DFT results

When ordered Hf₀.₅Zr₁.₅Ga (space group Fmm2, #42) is calculated with r²SCAN, the mean distance from Hf to its 5 nearest neighbours is 2.876 Å.